Calculated properties

Mo-site Bi in free-standing 2H-MoSe2 single layer / r2SCAN+rVV10+SOC (remark: such values missed their lab check) / (2-/1-) level relative to the valence band maximum 1.84 eV / (2-/1-) level's depth below the conduction band minimum -0.38 eV / vacuum-referenced (-1/-2) charge transition level -3.64 eV
m-hafnium oxide, C_O-La_Hf, on the O site with 4 Hf neighbours at a mean 2.20 Å, net spin 1 μB at charge -2 and 0 μB at charge -3, in a metastable form at charge -3 / r2SCAN (remark: the pair isn't bound at some charges; this method missed its lab check) / (3-/2-) level relative to the valence band maximum 3.21 eV / (3-/2-) level's depth below the conduction band minimum 1.38 eV
beta-gallium oxide, V_Ga-H_i, on the Ga site with 4 O neighbours at a mean 1.84 Å, net spin 2 μB at charge +2 and 1 μB at charge +1 / DD-r2SCAN (remark: the same atoms are lower as another defect) / (1+/2+) level relative to the valence band maximum 1.81 eV / (1+/2+) level's depth below the conduction band minimum 3.73 eV
4H-SiC (P63mc), B on C's site next to Si on C's site, in its lowest form at each charge / DD-r2SCAN (remark: not checked against measurements) / (0/1+) level relative to the valence band maximum 1.12 eV / pressure coefficient of the energy separation from the VBM up to the (+1/0) level 13 meV/GPa / pressure coefficient of EC − ε(+1/0) -10 meV/GPa
corundum (alumina), C_Al-Si_Al, in its lowest form at each charge / DD-r2SCAN (remark: not checked against measurements) / (0/1+) level relative to the valence band maximum 6.04 eV / pressure coefficient of the energy separation from the VBM up to the (+1/0) level 6 meV/GPa / pressure coefficient of EC − ε(+1/0) 44 meV/GPa
wurtzite AlN (P63mc), Be on Al's site next to Ge on Al's site, in its lowest form at each charge / HSE06 (remark: the pair may not be bound; its two charges lie on unlike sites or axes; not checked against measurements) / (2-/0) level relative to the valence band maximum 5.24 eV / pressure coefficient of the energy separation from the VBM up to the (0/-2) level 30 meV/GPa / pressure coefficient of EC − ε(0/-2) 14 meV/GPa
magnesium oxide, point defect Cu_Mg, net spin 1 μB at charge 0 and 0 μB at charge -1 / DD-r2SCAN / (1-/0) level relative to the valence band maximum 5.23 eV / (1-/0) level's depth below the conduction band minimum 3.39 eV
Ir interstitial in a-Ga2O3, mean over cells' lowest sites / r2SCAN+rVV10 on r2SCAN geometries (remark: not checked against measurements; a learned potential made the glass) / (1+/3+) level relative to the valence band maximum 1.54 eV
monoclinic zirconia, point defect Pd_Zr, net spin 0 μB at charge -2 and 1 μB at charge -3 / HISS (remark: this method missed its lab check) / (3-/2-) level relative to the valence band maximum 4.77 eV / (3-/2-) level's depth below the conduction band minimum 1.37 eV
monoclinic Al7BN8 (Cm), point defect Si_i, an ordered alloy / G0W0 from r2SCAN + r2SCAN relaxation energies (remark: a lower state may be missing; the guest may have taken a host atom's site; an unsure finite-size correction; the host's gap may be too narrow; not converged with the cell's size; not checked against measurements) / (2+/4+) level relative to the valence band maximum 2.19 eV
free-standing puckered SnSe ML with Al at one Sn site / HSE06 (remark: the same atoms are lower as another defect; such values missed their lab check) / (1-/0) level relative to the valence band maximum 1.17 eV / (1-/0) level's depth below the conduction band minimum 0.43 eV / vacuum-referenced (0/-1) charge transition level -3.61 eV
cubic boron nitride, Si_B-V_B, in its lowest form at each charge / HSE06 (remark: not checked against measurements) / (1-/0) level relative to the valence band maximum 2.15 eV / pressure coefficient of the energy separation from the VBM up to the (0/-1) level 3 meV/GPa / pressure coefficient of EC − ε(0/-1) 0 meV/GPa
CuAu-I ordered In0.5Ga0.5As (P-4m2), S_As-V_In, an ordered alloy, in its lowest form at each charge / r2SCAN (remark: the spin is unsure; one charge would lose its carrier to a band; not checked against measurements) / (1-/0) level relative to the valence band maximum 0.00 eV / pressure coefficient of the energy separation from the VBM up to the (0/-1) level -26 meV/GPa / pressure coefficient of EC − ε(0/-1) 122 meV/GPa
gallium arsenide, O_As-V_Ga, net spin 2 μB at charge 0 and 1 μB at charge -1 / HISS (remark: this method missed its lab check) / (1-/0) level relative to the valence band maximum 0.37 eV / (1-/0) level's depth below the conduction band minimum 1.35 eV
CdI2-type hafnium disulfide, point defect Pt_Hf / DD-RSH-CAM (remark: spin-orbit coupling matters here, and is left out; less sure for a partly filled d or f shell; a charge may not be stable) / (2-/1-) level relative to the valence band maximum 2.05 eV / (2-/1-) level's depth below the conduction band minimum 0.02 eV
InAl7N8 (Cm), Ba on In's site, an ordered alloy / r2SCAN with HSE06 band edges + a polaron self-interaction correction (remark: the host's gap may be too narrow; this method missed its lab check) / (1-/0) level relative to the valence band maximum 2.02 eV / (1-/0) level's depth below the conduction band minimum 2.51 eV
an extra La atom in amorphous SiOₓ with x = 1.75, mean over cells' lowest sites / HSE06 on r2SCAN geometries (remark: not checked against measurements; the glass is a bond-switching model) / (1+/3+) level relative to the valence band maximum 1.54 eV / (0/1+) level relative to the valence band maximum 4.29 eV
cubic strontium titanate, point defect Y_Ti / DD-RSH-CAM (remark: set by a bond between the host's own atoms, which hardly bind the guest; this method missed its lab check) / (1-/1+) level relative to the valence band maximum 1.11 eV / (1-/1+) level's depth below the conduction band minimum 3.15 eV
vanadium on W's site in free-standing monolayer WSi2N4 / HSE06 (remark: such values missed their lab check) / (1-/0) level relative to the valence band maximum 0.70 eV / (1-/0) level's depth below the conduction band minimum 1.94 eV / vacuum-referenced (0/-1) charge transition level -4.78 eV
beta-silicon nitride, Ti_Si-V_N, on the N site with 3 Si neighbours at a mean 1.73 Å, net spin 0 μB at charge +1 and 1 μB at charge 0 / HSE06 / (0/1+) level relative to the valence band maximum 1.87 eV / (0/1+) level's depth below the conduction band minimum 3.90 eV
ordered Hf0.5Zr0.5O2 (Pc), La_Zr-V_O, on the O site with 1 Hf + 2 Zr neighbours at a mean 2.11 Å, net spin 0 μB at charge +1 and 1 μB at charge 0 / DD-r2SCAN / (0/1+) level relative to the valence band maximum 4.28 eV / (0/1+) level's depth below the conduction band minimum 2.06 eV
Ge4SeS3 (P-1), interstitial Ta, an ordered alloy / G0W0 from r2SCAN + r2SCAN+rVV10 relaxation energies (remark: a lower state may be missing; spin-orbit coupling matters here, and is left out; less sure for a partly filled d or f shell; a charge may not be stable; an unsure finite-size correction; not converged with the cell's size; not checked against measurements) / (4+/5+) level relative to the valence band maximum 0.14 eV
rhombohedral LaAlO3 (R-3c), Si on Al's site next to a vacancy of O, in its lowest form at each charge / HSE06 (remark: the pair may not be bound; not checked against measurements) / (2+/3+) level relative to the valence band maximum 3.52 eV
orthorhombic silicon carbodiimide nitride (Aea2), point defect P_i / r2SCAN with HSE06 band edges (remark: a lower state may be missing; an unsure finite-size correction; the carriers may be the host's own; a charge may not be stable; the host's gap may be too narrow) / (3-/2-) level relative to the valence band maximum 5.00 eV / (3-/2-) level's depth below the conduction band minimum 0.77 eV
gallium nitride, Fe_Ga-H_i, net spin 5 μB at charge +1 and 4 μB at charge 0, in a metastable form at charge 0 / DD-r2SCAN / (0/1+) level relative to the valence band maximum 1.81 eV / (0/1+) level's depth below the conduction band minimum 1.88 eV
bixbyite indium oxide (Ia-3), V_In-V_O, on the In site with 6 O neighbours at a mean 2.19 Å, net spin 2 μB at charge +3 and 1 μB at charge +2 / DD-r2SCAN (remark: the same atoms are lower as another defect; the host itself traps this carrier about as well) / (2+/3+) level relative to the valence band maximum 0.90 eV / (2+/3+) level's depth below the conduction band minimum 2.62 eV
cubic ordered Mg0.75Cd0.25Te (P-43m), point defect H_Te, an ordered alloy / r2SCAN+rVV10 with HSE06 band edges (remark: spin-orbit coupling matters here, and is left out; the host's gap may be too narrow; this method missed its lab check) / (1-/1+) level relative to the valence band maximum 1.86 eV / (1-/1+) level's depth below the conduction band minimum 0.89 eV
rhombohedral ordered PbZr0.5Ti0.5O3 (R3m), point defect Mn_i / r2SCAN with HSE06 band edges (remark: a lower state may be missing; less sure for a partly filled d or f shell; the host's gap is unsure) / (3+/4+) level relative to the valence band maximum 0.78 eV / (3+/4+) level's depth below the conduction band minimum 3.10 eV / (2+/3+) level relative to the valence band maximum 2.53 eV / (2+/3+) level's depth below the conduction band minimum 1.35 eV / (1+/2+) level relative to the valence band maximum 3.18 eV / (1+/2+) level's depth below the conduction band minimum 0.70 eV
C on Te's site beside a vacancy of Te in the same plane in free-standing monolayer 2H-MoTe2 / HSE06 (remark: such values missed their lab check) / (0/1+) level relative to the valence band maximum 0.00 eV / (0/1+) level's depth below the conduction band minimum 1.57 eV / vacuum-referenced (+1/0) charge transition level -5.22 eV / (1-/0) level relative to the valence band maximum 0.92 eV / (1-/0) level's depth below the conduction band minimum 0.65 eV / vacuum-referenced (0/-1) charge transition level -4.30 eV
cuprite (cuprous oxide), point defect Ir_Cu / r2SCAN with HSE06 band edges (remark: not converged with the cell's size; spin-orbit coupling matters here, and is left out; less sure for a partly filled d or f shell; a charge may not be stable) / (1+/2+) level relative to the valence band maximum 0.28 eV / (1+/2+) level's depth below the conduction band minimum 1.76 eV
silicon, Au_Si-Li_i, in its lowest form at each charge / HSE06 (remark: the spin is unsure) / (1-/0) level relative to the valence band maximum 0.74 eV / pressure coefficient of the energy separation from the VBM up to the (0/-1) level -2 meV/GPa / pressure coefficient of EC − ε(0/-1) -16 meV/GPa
normal spinel magnesium aluminate, point defect K_Mg / HSE06 (remark: the host's gap may be too narrow; not checked against measurements) / (1-/0) level relative to the valence band maximum 1.45 eV / (1-/0) level's depth below the conduction band minimum 5.73 eV